Calculated properties

With PET-MAD-S 1.6 (machine-learned potential), we obtain for C4MoTi2Zr2 (space group Cm) a V/N of 12.4 Å^3/atom.